Computed values

r²SCAN predicts that AuGeSb (space group P213) has a lowest optical phonon frequency at Γ (imaginary shown as negative) of 60.31 cm-1.
r²SCAN predicts that monoclinic Al<sub>2</sub>In<sub>2</sub>PAs<sub>3</sub> (space group No. 8) has a lowest optical phonon frequency at Γ (imaginary shown as negative) of 48.32 cm-1.
PET-MAD-S 1.6 (machine-learned potential) predicts that rhombohedral GaB<sub>4</sub>N<sub>4</sub>P (space group No. 160) has a lowest optical phonon frequency at Γ (imaginary shown as negative) of 135.0 cm-1.
r²SCAN gives rhombohedral Cd<sub>3</sub>S<sub>2</sub>Se (space group No. 160) a lowest optical phonon frequency at Γ (imaginary shown as negative) of 22.84 cm-1, a κ<sub>l</sub>,avg (300 K) of 6.841 W/m-K, a κ<sub>lat</sub> ⊥ c at 300 K of 7.390 W/m-K, a c-axis phonon thermal conductivity κ<sub>ph</sub> at T = 300 K of 5.744 W/m-K and an average κ<sub>L</sub> at 300 K (isotopically pure) of 7.032 W/m-K.
PBEsol predicts that Nb2VMn (space group Fm-3m) has a lowest optical phonon frequency at Γ (imaginary shown as negative) of 225.2 cm-1.
PBEsol gives tetragonal Zn<sub>2</sub>Rh<sub>4</sub>TiGe (space group No. 123) a lowest optical phonon frequency at Γ (imaginary shown as negative) of 123.0 cm-1, a phonon-limited basal-plane resistivity at 300 K of 14.04 uOhm cm, a phonon contribution to the c-axis resistivity at 300 K of 10.33 uOhm cm, an electron-phonon coupling parameter of 0.152 and a mean free path l<sub>e</sub> of conduction electrons at 300 K of 18.00 nm.
r²SCAN predicts that Ti6HfAl (space group P-6m2) (+1% biaxial strain in the (0001) plane) has a lowest optical phonon frequency at Γ (imaginary shown as negative) of 92.28 cm-1.
PET-MAD-S 1.6 (machine-learned potential) predicts that monoclinic Ta<sub>4</sub>Si<sub>3</sub>Ge (space group No. 12) has a lowest optical phonon frequency at Γ (imaginary shown as negative) of -98.25 cm-1.